Computed values

Task: estimate the vdW-DF result for gallium at the silicon position (site 1 of 2) in HfZrSi2O8 in I-4, no. 82 (substituted fraction x = 1/4) (remark: doubtful: it includes the strain energy of another functional's geometry).
Answer: energy of substitution 4.33 eV

Task: estimate the rVV10 result for selenium at the bromine position (next to 1 Cr and 2 Cu) in CuCrBr4 in P2/m, no. 10 (substituted fraction x = 1/16).
Answer: energy of substitution 0.95 eV

Task: estimate the MACE-MPA-0 (machine-learned potential) result for tin at the germanium position in WGeSi in I4mm, no. 107 (substituted fraction x = 1/9).
Answer: energy of substitution 1.34 eV

Task: estimate the rSCAN result for Sc substituting for Ca (next to 1 Bi, 8 Ca and 4 In) in Ca4InBi in P4mm (1 in 16) (remark: doubtful: it includes the strain energy of another functional's geometry).
Answer: energy of substitution 0.99 eV

Task: estimate the DFT (PBEsol) result for silicon at the aluminum position (site 2 of 2) in InAl2As3 in P3m1, no. 156 (substituted fraction x = 1/8).
Answer: energy of substitution 1.58 eV

Task: estimate the PET-OMat-S (machine-learned potential) result for Br substituting for S (next to 3 Ta) in TaWS4 in P-6m2 (1 in 16) (remark: doubtful: it includes the strain energy of another functional's geometry).
Answer: energy of substitution -0.11 eV

Task: estimate the DFT (r2SCAN) result for chlorine at the oxygen position (4-fold site) in HfZr2TiO8 in Fmm2, no. 42 (substituted fraction x = 1/16).
Answer: energy of substitution 4.15 eV

Task: estimate the DFT (PBEsol) result for zinc at the aluminum position (site 4 of 5) in LiCuAl10O16 in P2/m, no. 10 (substituted fraction x = 1/10).
Answer: energy of substitution 3.10 eV

Task: estimate the DFT (r2SCAN) result for Hf substituting for Ta in TiTaAl2 in Pmmm (1 in 8) (remark: doubtful: it includes the strain energy of another functional's geometry).
Answer: energy of substitution -0.07 eV

Task: estimate the PET-OMat-S (machine-learned potential) result for boron at the germanium position (site 1 of 2) in Ge3Si3N8 in C2, no. 5 (substituted fraction x = 1/6).
Answer: energy of substitution -0.40 eV

Task: estimate the DFT (PBE) result for phosphorus at the tellurium position (next to 2 Pd and 1 Pt) in PtPdTe2Se2 in Pm, no. 6 (substituted fraction x = 1/8).
Answer: energy of substitution 0.46 eV

Q: What does SevenNet-l3i5 (machine-learned potential) give for tantalum at the tungsten position in WMoSe2Te2 in P3m1, no. 156 (substituted fraction x = 1/4) (remark: doubtful: it includes the strain energy of another functional's geometry)?
A: The energy of substitution is -0.52 eV.

Q: What does DFT (PBEsol) give for Al substituting for Si in GeSiN2O in P21 (1 in 6)?
A: The energy of substitution is 1.99 eV.

Q: What does DFT (PBE) give for La substituting for Mg in MgZn2O3 in Pmm2 (1 in 8) (remark: doubtful: it includes the strain energy of another functional's geometry)?
A: The energy of substitution is -0.33 eV.

Task: estimate the PET-OMAD-S (machine-learned potential) result for Ga substituting for Sn in NbSnS2 in P63/mmc (1 in 8).
Answer: energy of substitution 0.26 eV

Q: What does DFT (r2SCAN) give for niobium at the titanium position in titanium monosilicide in Cmmm, no. 65 (substituted fraction x = 1/16) (remark: doubtful: it includes the strain energy of another functional's geometry)?
A: The energy of substitution is 0.46 eV.